{"formula": "MgCd2S2Se", "sg": "Imm2", "case": "As substituting for Se, 1 in 5", "xc": "r2SCAN+D3(BJ)-ATM", "remark": "doubtful", "calculated largest energy gap near the Fermi level [eV]": 0.901}